formula & space group & case & theory & nearest-neighbor distance averaged over all atoms [Å] & mean Nb-site bond distance (CN = 7) [Å] \\
\hline
monoclinic MnNbSe$_3$ & P2$_1$/m & same cell size and shape as MnVSe$_3$ & rVV10 & 2.514 & 2.706 \\